DFT results

Co₂AuSi₄ (R-3m, no. 166), Ga incorporated on the Si sublattice (GaSi) (10-fold site), on 1 of 16 sublattice sites | r²SCAN | near-Fermi-level density of states (DOS, window half-width ≈ 0.4 eV): 0.374 states/eV per atom
A15 V₃Pd (Pm-3n, no. 223), Ag incorporated on the vanadium sublattice (Ag_V), on 1 of 24 sublattice sites | GGA-PBEsol | near-Fermi-level density of states (DOS, window half-width ≈ 0.4 eV): 1.216 states/eV per atom
Fe3Ge (Pm-3m), Li substituting for Fe, 1 in 24 | r²SCAN | near-Fermi-level density of states (DOS, window half-width ≈ 0.4 eV): 0.535 states/eV per atom | near-EF spin polarization: -8.25 % | total magnetic moment per cell: 55.85 Bohr magnetons | highest spin magnetic moment among all atomic sites: 2.545 Bohr magnetons
Sc9SbGe6 (P-31m), far pair | HSE12 | near-Fermi-level density of states (DOS, window half-width ≈ 0.4 eV): 0.401 states/eV per atom
In2SiSTe2 (Fmm2) | TM | near-Fermi-level density of states (DOS, window half-width ≈ 0.4 eV): 0.419 states/eV per atom
Ni₆SiSb (P4/mmm, no. 123), Bi incorporated on the Si sublattice (BiSi), on 1 of 4 sublattice sites | GGA-PBEsol | near-Fermi-level density of states (DOS, window half-width ≈ 0.4 eV): 0.675 states/eV per atom
Sc₂ZrAl₆ (P6/mmm, no. 191) | GGA-PBEsol | near-Fermi-level density of states (DOS, window half-width ≈ 0.4 eV): 0.379 states/eV per atom
Nb₃Mo₁₃ (Amm2, no. 38) | MS-B86bl | near-Fermi-level density of states (DOS, window half-width ≈ 0.4 eV): 0.536 states/eV per atom
B20 PdAl, W incorporated on the Pd sublattice (WPd), on 1 of 16 sublattice sites | r²SCAN | near-Fermi-level density of states (DOS, window half-width ≈ 0.4 eV): 0.324 states/eV per atom
nickel monoaluminide (I4₁/amd, no. 141), Au incorporated on the Ni sublattice (AuNi), on 1 of 18 sublattice sites | HSE | near-Fermi-level density of states (DOS, window half-width ≈ 0.4 eV): 0.166 states/eV per atom
CoPd₇ (C2/m, no. 12) | r²SCAN | near-Fermi-level density of states (DOS, window half-width ≈ 0.4 eV): 1.113 states/eV per atom | near-EF spin polarization: -30.93 % | highest spin magnetic moment among all atomic sites: 2.369 Bohr magnetons
Ba2Pt3PdZn4 (P-4m2), neutral Zn vacancy (site 1 of 3), 30-atom cell | HSEsol | near-Fermi-level density of states (DOS, window half-width ≈ 0.4 eV): 0.236 states/eV per atom
LaY₅Ni₄Au₄ (P1, no. 1) | GGA-PBEsol | near-Fermi-level density of states (DOS, window half-width ≈ 0.4 eV): 0.686 states/eV per atom | ΔE_mix vs. C2/m La₃Ni₂Au₂ and C2/m Y₃Ni₂Au₂: 7.593 meV/atom
Sc₂WBiO₈ (Cmmm, no. 65), S incorporated on the O sublattice (SO) (next to 2 Sc and 1 W), on 1 of 16 sublattice sites | MN12-L | near-Fermi-level density of states (DOS, window half-width ≈ 0.4 eV): 0.221 states/eV per atom
Y₄Au₃Zn (P4/mmm, no. 123), Sn incorporated on the Zn sublattice (SnZn), on 1 of 4 sublattice sites | WC | near-Fermi-level density of states (DOS, window half-width ≈ 0.4 eV): 0.731 states/eV per atom
ZrTiSe₃Te (P3m1, no. 156) | r2SCAN+D3(BJ) (remark: doubtful) | near-Fermi-level density of states (DOS, window half-width ≈ 0.4 eV): 0.248 states/eV per atom
In₄Ga₃AlSe₈ (P-42m, no. 111), neutral Ga vacancy (VGa) (site 3 of 3), 32-atom supercell | HSE12s | near-Fermi-level density of states (DOS, window half-width ≈ 0.4 eV): 0.312 states/eV per atom
Zr₆C₅ (C2/m, no. 12) | GGA-PBEsol | near-Fermi-level density of states (DOS, window half-width ≈ 0.4 eV): 0.284 states/eV per atom | VRH shear modulus G: 148.4 GPa | Hill-averaged Young's modulus: 355.7 GPa | ν_VRH: 0.199 | longitudinal acoustic velocity (polycrystalline average): 7.747 km/s | vt (polycrystal): 4.751 km/s
Cu₂CoGeO₅ (C2/m, no. 12) | MS-PBEl | near-Fermi-level density of states (DOS, window half-width ≈ 0.4 eV): 0.247 states/eV per atom | near-EF spin polarization: -71.21 % | highest spin magnetic moment among all atomic sites: 2.675 Bohr magnetons
Hf2ZrCo4Si4 (Immm), neutral Si-on-Co antisite, 33-atom cell | r²SCAN | near-Fermi-level density of states (DOS, window half-width ≈ 0.4 eV): 0.508 states/eV per atom
diplatinum silicide (P31m, no. 157), Zn incorporated on the Pt sublattice (ZnPt) (4-fold site), on 1 of 18 sublattice sites | r²SCAN | near-Fermi-level density of states (DOS, window half-width ≈ 0.4 eV): 0.138 states/eV per atom
ordered W₀.₈Mo₀.₂C (P-6m2, no. 187), O incorporated on the C sublattice (OC) (site 1 of 3), with 2.86% oxygen | vdW-DF2 | near-Fermi-level density of states (DOS, window half-width ≈ 0.4 eV): 0.136 states/eV per atom
Sc6NiGa2 (P-62m), neutral Ga vacancy, 27-atom cell | HSE | near-Fermi-level density of states (DOS, window half-width ≈ 0.4 eV): 0.565 states/eV per atom | near-EF spin polarization: 31.68 % | total magnetic moment per cell: 10.73 Bohr magnetons | highest spin magnetic moment among all atomic sites: 0.458 Bohr magnetons
full-Heusler LiRhGa₂, neutral Rh vacancy (VRh), 64-atom supercell | DFT-LDA | near-Fermi-level density of states (DOS, window half-width ≈ 0.4 eV): 0.360 states/eV per atom